Simulation summary

calomel (HgCl) was studied in rev-vdW-DF2, where its total magnetic moment per atom equals 0.00 μB/atom.